With DFT (r2SCAN), we obtain for Li2EuHfF8 (space group I-4, #82) an electron eff. mass (ab plane) of 28 m₀.